{"compound": "wurtzite AlN", "space_group": "No. 186", "system": "complex formed by substitutional sulfur on the nitrogen site and substitutional scandium on the aluminum site, charge state 0, total spin 1/2, point group approx. Cs", "method": "r²SCAN on HSE06 geometries", "total aluminum spin population [electrons]": 0.24, "total nitrogen spin population [electrons]": 0.17, "total sulfur spin population [electrons]": 0.08, "total scandium spin population [electrons]": 0.51}
{"compound": "alpha-Al2O3", "system": "complex formed by substitutional carbon on the oxygen site and substitutional yttrium on the aluminum site, 0 charge state, S = 1, near-C1 symmetry", "method": "HSE06", "total aluminum spin population [electrons]": 0.12, "total carbon spin population [electrons]": 1.48, "total oxygen spin population [electrons]": 0.33, "total yttrium spin population [electrons]": 0.07}